Calculated properties

formula & case & theory & remark & direct multiphonon capture cross-section at 300 K (electron capture at charge -1) [cm²] & direct multiphonon capture cross-section at 150 K (electron capture at charge -1) [cm²] & direct multiphonon capture cross-section at 450 K (electron capture at charge -1) [cm²] & direct multiphonon capture coefficient at 300 K (electron capture at charge -1) [cm³/s] & activation energy of the capture cross-section near 300 K (electron capture at charge -1) [eV] \\
\hline
β-SiC & Si-site Ag (AgSi), N↑ − N↓ equivalent to 2 μB at q = -1 and 1 μB at q = -2 & HSE06 + one-dimensional multiphonon theory & the spin is unsure; such values missed their lab check badly, and real capture can be far faster & 3.6e-17 & 1.2e-17 & 5.2e-17 & 7.5e-10 & 0.03 \\